Compound; Case; Theory; Remark; Result
ZrCl4 on beta-Si3N4 (10-10) having 4.5 NH2/nm² plus 4.5 NH/nm²; molecular adsorption, coverage 0.76 nm⁻²; r2SCAN+rVV10; -; "energy cost of deforming the surface to its adsorbed geometry 1.21 eV; adsorbate preparation energy 1.61 eV; E_int between the deformed adsorbate and surface -4.90 eV; non-local dispersion part of the adsorption energy -0.47 eV; ΔZPE of adsorption 0.02 eV; maximum harmonic frequency of the adsorbate 374 cm⁻¹"
Ta(NMe2)5 adsorbed on bare θ-TaN(0001), ending in Ta; molecular adsorption, coverage 1.12 nm⁻²; r2SCAN+rVV10; "the surface is metastable, as it has a lower form; at best metastable, as a reacted form is lower in r2SCAN+rVV10"; "energy cost of deforming the surface to its adsorbed geometry 0.37 eV; adsorbate preparation energy 3.95 eV; E_int between the deformed adsorbate and surface -6.67 eV; non-local dispersion part of the adsorption energy -1.67 eV"
InMe3 adsorbed on Si(100)-(2×1), with one Br on each dimer atom; molecular adsorption, coverage 0.85 nm⁻²; r2SCAN+rVV10; at best metastable, as a reacted form is lower in r2SCAN+rVV10; "energy cost of deforming the surface to its adsorbed geometry 0.01 eV; adsorbate preparation energy 0.01 eV; E_int between the deformed adsorbate and surface -0.51 eV; non-local dispersion part of the adsorption energy -0.28 eV"
CF2 adsorbed on Co(0001) precovered with 1 ML H in fcc hollows; molecular adsorption, coverage 1.19 nm⁻²; r2SCAN+rVV10; at best metastable, as a reacted form is lower in r2SCAN+rVV10; "energy cost of deforming the surface to its adsorbed geometry 1.08 eV; adsorbate preparation energy 0.10 eV; E_int between the deformed adsorbate and surface -2.58 eV; non-local dispersion part of the adsorption energy -0.25 eV; ΔZPE of adsorption 0.07 eV; maximum harmonic frequency of the adsorbate 1052 cm⁻¹"
N2H4 adsorbed on a freestanding MoS2 monolayer with one S vacancy per 16 top-layer S sites; molecular adsorption, coverage 0.72 nm⁻²; r2SCAN+rVV10; -; "energy cost of deforming the surface to its adsorbed geometry 0.34 eV; adsorbate preparation energy 0.15 eV; E_int between the deformed adsorbate and surface -0.93 eV; non-local dispersion part of the adsorption energy -0.27 eV; ΔZPE of adsorption 0.07 eV; maximum harmonic frequency of the adsorbate 3509 cm⁻¹"
WCl5 adsorbate on the Ti-terminated face of bare TiN(111); molecular adsorption, coverage 1.08 nm⁻²; r2SCAN+rVV10; "the program warned about an electronic state; may include a change of the slab's magnetic state; the slab's magnetism is unchecked; the slab's magnetism is probably much exaggerated; at best metastable, as a reacted form is lower in r2SCAN+rVV10"; "energy cost of deforming the surface to its adsorbed geometry 0.29 eV; adsorbate preparation energy 2.32 eV; E_int between the deformed adsorbate and surface -10.68 eV; non-local dispersion part of the adsorption energy -0.82 eV; ΔZPE of adsorption 0.02 eV; maximum harmonic frequency of the adsorbate 326 cm⁻¹"
ClF3 adsorbed on fluorinated anatase TiO2(101), with 5.2 terminal F and 5.2 bridging F per nm²; molecular adsorption, coverage 0.86 nm⁻²; r2SCAN+rVV10; -; "energy cost of deforming the surface to its adsorbed geometry 0.03 eV; adsorbate preparation energy 0.01 eV; E_int between the deformed adsorbate and surface -0.38 eV; non-local dispersion part of the adsorption energy -0.18 eV; ΔZPE of adsorption 0.02 eV; maximum harmonic frequency of the adsorbate 745 cm⁻¹"
Mo(CO)6 on the bare (0001) facet of hexagonal La2O3; molecular adsorption, coverage 0.83 nm⁻²; r2SCAN+rVV10; a bond of the surface opens; "energy cost of deforming the surface to its adsorbed geometry 5.81 eV; adsorbate preparation energy 3.22 eV; E_int between the deformed adsorbate and surface -10.15 eV; non-local dispersion part of the adsorption energy -0.63 eV"
RuCp2 adsorbed on α-quartz SiO2(10-10) with 7.6 vicinal silanols per nm²; molecular adsorption, coverage 0.76 nm⁻²; r2SCAN+rVV10; -; "energy cost of deforming the surface to its adsorbed geometry 0.19 eV; adsorbate preparation energy 0.07 eV; E_int between the deformed adsorbate and surface -0.88 eV; non-local dispersion part of the adsorption energy -0.40 eV"
CoCp2 adsorbed on hydroxylated wurtzite ZnO(0001), with 5.6 bridging OH per nm²; molecular adsorption, coverage 0.92 nm⁻²; r2SCAN+rVV10; "the slab has an unscreened polarization field; at best metastable, as a reacted form is lower in r2SCAN+rVV10"; "energy cost of deforming the surface to its adsorbed geometry 0.02 eV; adsorbate preparation energy 0.00 eV; E_int between the deformed adsorbate and surface -0.78 eV; non-local dispersion part of the adsorption energy -0.49 eV"
HNMe2 adsorbed on bare ZrN(100); coverage 0.73 per nm², intact; r2SCAN+rVV10; -; "energy cost of deforming the surface to its adsorbed geometry 0.05 eV; adsorbate preparation energy 0.02 eV; E_int between the deformed adsorbate and surface -1.30 eV; non-local dispersion part of the adsorption energy -0.32 eV"
SiH3(NMe2) adsorbed on hydroxylated monoclinic ZrO2(001), with 7.5 bridging OH per nm²; coverage 0.93 per nm², intact; r2SCAN+rVV10; at best metastable, as a reacted form is lower in r2SCAN+rVV10; "energy cost of deforming the surface to its adsorbed geometry 0.76 eV; adsorbate preparation energy 1.96 eV; E_int between the deformed adsorbate and surface -3.63 eV; non-local dispersion part of the adsorption energy -0.42 eV"
AlMe2(OiPr) adsorbed on a free monolayer of WSe2; molecular adsorption, coverage 0.66 nm⁻²; r2SCAN+rVV10; -; "energy cost of deforming the surface to its adsorbed geometry 0.00 eV; adsorbate preparation energy 0.11 eV; E_int between the deformed adsorbate and surface -0.78 eV; non-local dispersion part of the adsorption energy -0.48 eV"
MoCl5 adsorbed at the a-Al2O3 surface with an F density of 7.2 per nm²; molecular adsorption, coverage 0.90 nm⁻²; r2SCAN+rVV10; "one small patch, and a learned potential made the glass; the surface is metastable, as it has a lower form; at best metastable, as a reacted form is lower in r2SCAN+rVV10"; "energy cost of deforming the surface to its adsorbed geometry 0.96 eV; adsorbate preparation energy 1.08 eV; E_int between the deformed adsorbate and surface -3.50 eV; non-local dispersion part of the adsorption energy -0.42 eV; ΔZPE of adsorption 0.04 eV; maximum harmonic frequency of the adsorbate 441 cm⁻¹"
AlN(10-10) with one OH on each top Al and one H on each top N, with adsorbed HBr; molecular adsorption, coverage 1.08 nm⁻²; r2SCAN+rVV10; "the surface is metastable, as it has a lower form; at best metastable, as a reacted form is lower in r2SCAN+rVV10"; "energy cost of deforming the surface to its adsorbed geometry 0.03 eV; adsorbate preparation energy 0.00 eV; E_int between the deformed adsorbate and surface -0.30 eV; non-local dispersion part of the adsorption energy -0.14 eV; ΔZPE of adsorption 0.04 eV; maximum harmonic frequency of the adsorbate 2585 cm⁻¹"
acetic acid adsorbed on Ge(110), with one H on each top Ge atom; molecular adsorption, coverage 0.74 nm⁻²; r2SCAN+rVV10; -; "energy cost of deforming the surface to its adsorbed geometry 0.01 eV; adsorbate preparation energy 0.00 eV; E_int between the deformed adsorbate and surface -0.28 eV; non-local dispersion part of the adsorption energy -0.15 eV"